[DFT-r2SCAN] L12 Pt3In (Pm-3m), As substituting for In, 1 in 8: electronic density of states near the Fermi level (within about 0.4 eV) = 0.614 states/eV per atom
[BEEF-vdW] Co21B6Sn2 (Fm-3m), Pt replacing Co (Pt(Co)) (12-fold site), 1 in 21: electronic density of states near the Fermi level (within about 0.4 eV) = 1.108 states/eV per atom, DOS spin polarization near EF = -39.26 %, total spin magnetic moment of the cell = 17.98 μB, maximum local spin moment = 1.180 μB
[DFT-PBEsol] In2SnBi2 (C2/m), Cd replacing In (Cd(In)) (2-fold site), 1 in 12 (remark: doubtful): electronic density of states near the Fermi level (within about 0.4 eV) = 0.452 states/eV per atom
[AM05] NiAs-type titanium monoselenide, Pb replacing Ti (Pb(Ti)), 1 in 18: electronic density of states near the Fermi level (within about 0.4 eV) = 0.779 states/eV per atom
[BEEF-vdW] Y3Rh2NiIn3 (P31m), Sc substituting for Y, 1 in 9: electronic density of states near the Fermi level (within about 0.4 eV) = 0.660 states/eV per atom
[DFT-r2SCAN] Al5N4As (Cm), Si replacing Al (Si(Al)) (next to 4 N), 1 in 15: electronic density of states near the Fermi level (within about 0.4 eV) = 0.073 states/eV per atom
[vdW-DF3-opt1] alpha-tin, Nb substitutional (Nb(Sn)), 6.25% Nb: electronic density of states near the Fermi level (within about 0.4 eV) = 0.439 states/eV per atom
[r²SCAN+SOC] W (Im-3m), Pb substituting for W, 1 in 54 (remark: doubtful): electronic density of states near the Fermi level (within about 0.4 eV) = 0.421 states/eV per atom